With r²SCAN ΔSCF, we obtain for a Zn atom (with a share of the trapped electrons; neighbours O at 1.97, 2.03 and 2.09 Å; nearest metal Ga at 2.43 Å; 1.87 Å from the defect) at an O vacancy with one H 2.8 Å away (charge -1; as H on metal; the missing O was bonded to 2 Ga and 1 Zn; the metals nearest to the vacant site are Ga at 1.5 Å, Zn at 1.9 Å, Ga at 2.1 Å, Zn at 3.3 Å and Ga at 3.4 Å) in amorphous Ga-Zn mixed oxide with a molar Ga-to-Zn ratio of 1:1 (remark: not checked against measurements; a learned potential made the glass; metals trap two of the electrons; without the cell's charged background, about 0.2 eV higher per unit of positive charge) a XPS chemical shift ΔEb of the Zn 2p level relative to its mean in the defect-free film of -0.12 eV. With r²SCAN, we obtain for BP:Sn (F-43m, [Sn] = 2.7×10²¹ cm⁻³, 6.25% of the B sublattice) (neutral dopants in a periodic supercell, undoped r2SCAN lattice parameters, without SOC) (remark: the same calculation in HSE06 missed its lab check) a theoretical Eg(doped) − Eg(undoped), taken between host-like band edges of -0.286 eV. With PBEsol on HSE06 geometries, we obtain for an aluminum atom occupying a silicon lattice site complexed with an aluminum atom occupying a silicon lattice site (AlSi–AlSi) in Si2N2O (space group #36) (charge +1, spin 3/2, about C1 symmetry, nucleus: Si with 1 O at 1.61 Å and 3 N at 1.70 to 1.77 Å, 3.51 Å from the atom with the most spin) (remark: not a gapped ground state in this method) a Voronoi spin population of the atom of 0.001 electrons. Calculations on the etch step (*O)SiF3 + NF3(g) → *ONF2 + SiF4(g) (NF3 breaking the last Si-O back bond; once the site has reacted with 1 HF) on non-crystalline SiO2 bearing 4.1 fluorine atoms per nm² (surface Si with pre-reaction bonds to F of 1.56, 1.57 and 1.57 Å and to O of 1.61 Å, of which the 1.61 Å one breaks, lateral cell area 1.45 nm²) with HSE06-D3(BJ)//r²SCAN+rVV10 (remark: one edge is a state of the slab's back; one patch of a glass that a learned potential made; one site of one small amorphous model; the surface is metastable, as it has a lower form) yield a position of the slab's lowest empty electronic level after the step and loss of any gaseous product (vacuum level set to zero) of -2.31 eV. Calculations on an oxygen vacancy complexed with a gallium atom occupying a zinc lattice site (VO–GaZn) in wurtzite ZnO (space group #186) (total magnetization (μB): 0 for q = +3, 1 for q = +2, metastable minimum for q = +2) with HSE06 (remark: one charge is never the lowest (negative U); the pair isn't bound at some charges; such values missed their lab check) yield an E_rel (q = +3, from the q = +2 geometry) of 1.23 eV, a Huang-Rhys parameter for charge state +3, from the relaxed geometry of charge state +2 of 71, an effective phonon frequency ħΩ for charge state +3 in the +3/+2 configuration coordinate diagram of 15 meV, an effective phonon frequency ħΩ for charge state +2 in the +3/+2 configuration coordinate diagram of 15 meV and an emission bandwidth at 0 K for hole capture by a center of charge +2 of 0.42 eV. With DD-PBE0 on HSE06 geometries, we obtain for La on Hf's site next to interstitial Cu in monoclinic HfO2 (space group P21/c) (charge -1, spin 1/2, about C1 symmetry, nucleus: Cu with 3 O at 1.94 to 2.23 Å and 4 Hf at 2.59 to 2.77 Å, part of the defect and with the most spin) (remark: this charge is never the stable one) a Voronoi spin population of the atom of 0.268 electrons. Calculations on CH2CC* → CHCC* + H* on Co/Si-terminated CoSi2(110) with optB88-vdW//rev-vdW-DF2 (remark: the same calculation in rev-vdW-DF2 missed its lab check) yield a barrier height from the adsorbed reactant to the transition state of 0.80 eV. Calculations on the reaction Ru(Cp)* → Ru* + (Cp)* on Al/Ru-terminated RuAl(110) with rev-vdW-DF2 (remark: this method puts whole depositions too far uphill) yield a reaction energy for separately adsorbed reactants and products of 0.86 eV. With HSE06 on r²SCAN+rVV10 geometries, we obtain for Se-substituted tetragonal HfO2 (P42/nmc) with Se on 1.56% of the anion sites (Hf32O63Se periodic cell, no epitaxial constraint, relaxed lattice) (remark: not checked against measurements; the tetragonal cell is distorted, and is tetragonal only on average) a theoretical electronic band gap (counting any defect levels) of 4.90 eV. Calculations on Zr on In's site in InAlP2 (space group P-4m2) with DD-RSH-CAM (remark: less sure for a partly filled d or f shell; a lower state may be missing; this method missed its lab check) yield a (0/+) CTL above the VBM of 1.55 eV and a (0/+) CTL below the CBM of 0.83 eV. Calculations on GaN (10-10) slab with every top Ga bonded to one OH and every top N to one H, after swapping 6.1 OH/nm² for Br (0.99 nm² surface cell) with r²SCAN+rVV10 (remark: from a provisional projection) yield a bond-averaged Br-Ga ICOHP for added Br atoms with Ga coordination number 1 of -6.46 eV and a mean ICOBI per Br–Ga bond, added Br with 1 Ga neighbours of 0.91. With harmonic transition-state theory on r²SCAN+rVV10//rev-vdW-DF2, we obtain for bond scission SiH2Cl2* → SiHCl2* + H* on Ru/Si-terminated CsCl-structure RuSi(110) bearing 3.1 coadsorbed PF3 per nm² (surface cell area 0.97 nm²) (remark: the same calculation in rev-vdW-DF2 missed its lab check on clean surfaces' barriers; it may split as it lands) a log10 k_fwd (s⁻¹) at 200 °C of 11.2, a log10 k_fwd (s⁻¹) at 300 °C of 11.5 and a log10 k_fwd (s⁻¹) at 400 °C of 11.8. With r²SCAN, we obtain for an O atom (bonded to 3 In and 1 Zn; to 3 In and 1 Ga without the defect; 2.69 Å from the defect) at an O vacancy holding one H (charge +1; as H on metal; the missing O was bonded to 1 In, 2 Ga and 1 Zn; nearest metals Ga at 1.8 Å, Zn at 1.8 Å, In at 2.2 Å, Ga at 2.9 Å and In at 3.7 Å) in amorphous In-Ga-Zn oxide (In:Ga:Zn = 2:1:1) (remark: such values missed their lab check; a learned potential made the glass) a ¹⁷O QCC (C_Q) of 2.83 MHz and a ηQ of 0.60. Calculations on a single Pt adatom on bare WC(0001), ending in W with r²SCAN+rVV10 (remark: this method missed its lab check on barriers) yield a minimum activation energy for surface diffusion by hopping of 0.709 eV. Calculations on one He atom in amorphous silicon nitride with excess silicon and 13 at.% incorporated H (SiN:H, simulated as Si52N56H16) (site of lowest insertion energy in one supercell, nearest atom of the unperturbed glass 2.74 Å from its center, tightest contact He–H 2.75 Å) with rev-vdW-DF2 on r²SCAN+rVV10 geometries (remark: not checked against measurements; the glass is a bond-switching model) yield a dissolution energy (referenced to the free gas, negative if favorable) of -0.05 eV. With r²SCAN+rVV10 + harmonic transition-state theory on rescaled rev-vdW-DF2 geometries and vibrations, we obtain for inward diffusion of B at the W(110) surface (1.8 B atoms/nm², from its most stable site on the surface to that up to 2.15 Å deep) (remark: not checked against measurements; a lower route may have been missed) a log10 k (k in s⁻¹) at 200 °C of -16.9, a log10 k (k in s⁻¹) at 300 °C of -11.7 and a log10 k (k in s⁻¹) at 400 °C of -8.1. Calculations on the gas-phase dissociation Cr(CO)5(PH3) → Cr(CO)4(PH3) + CO with ωB97M-V//ωB97X-D3(BJ) (remark: not checked against measurements) yield an energy required to break the bond at T = 0 K of 1.66 eV. With r²SCAN, we obtain for polar orthorhombic (Pca21) Hf0.5Zr0.5O2 with Ba on 6.25% of the cation sites and compensating vacancies on 3.12% of the O sites (clamped to the polar phase's (111) plane at -2% biaxial strain, in its own lowest orientation, one quasi-random Hf15Zr15Ba2O62 cell) (remark: not checked against measurements) an energy referenced to the polar Pca21 film of 0.0 meV per formula unit. Calculations on a scandium atom occupying a silicon lattice site complexed with a chlorine atom occupying a carbon lattice site (ScSi–ClC) in 4H-SiC (space group #186) (4H polytype, charge +1, spin 1/2, on the quasi-cubic site of C and the quasi-cubic site of Si, about Cs symmetry, nucleus: Sc with 4 C at 2.06 to 2.36 Å and 1 Cl at 2.49 Å, part of the defect, 4.11 Å from the atom with the most spin) with PBEsol on HSE06 geometries yield a Voronoi spin population of the atom of 0.004 electrons. With RPBE on r²SCAN geometries, we obtain for an extra B atom in amorphous Ru50Zr50 (relaxed from the largest voids, mean over sites) (remark: the same calculation in r2SCAN missed its lab check; a learned potential made the glass; single hops understate the barrier to diffusion) a min Em (single hop) of 0.68 eV. With r²SCAN with HSE06 band edges, we obtain for a rhenium atom occupying an aluminum lattice site (ReAl) in Al7BN8 (space group #8) (ordered alloy, Wyckoff position 4b coordinated by 4 N atoms at 1.90 Å on average, using elemental reservoirs) (remark: not checked against measurements) a formation energy (EF = Eg/2) of 6.03 eV and a ground-state defect charge for EF − EV = Eg/2 of 1 e. With PBEsol on r²SCAN geometries, we obtain for a palladium atom occupying a nickel lattice site (PdNi) in Ni2Si (space group #62) (lowest-energy inequivalent site) (remark: not checked against measurements) a solution energy of Pd relative to bulk Pd and bulk Ni of 0.19 eV. With r²SCAN, we obtain for a Ga atom (bonded to 4 O; 3.84 Å from the defect) at an O vacancy (charge 0; the missing O was bonded to 1 In and 2 Ga; nearest metals Ga at 1.5 Å, Ga at 1.8 Å, In at 2.9 Å, In at 2.9 Å and Zn at 3.2 Å) in amorphous indium gallium zinc oxide with an atomic ratio of In:Ga:Zn = 1:2:1 (remark: such values missed their lab check; a learned potential made the glass) a ⁷¹Ga quadrupolar coupling constant C_Q of 30.4 MHz and a ηQ of 0.60. Calculations on a free-standing (100) film of 6 cation layers cut from polar orthorhombic (Pca21) ZrO2 (polar axis c, 1×2 cell, bare, doped with 1 Y for Zr and 1 interstitial H per 51 Å² cell, dopants in the outermost cation layer) with PBEsol on r²SCAN+rVV10 geometries (remark: not checked against measurements; the doped film is only metastable) yield an Y solution energy with bixbyite Y2O3 and H2O as sources and monoclinic ZrO2 as sink of -1.235 eV per Y and a dopant-induced shift in the vacuum-level step ΔE_vac (dopant side minus far side) of -1.10 eV.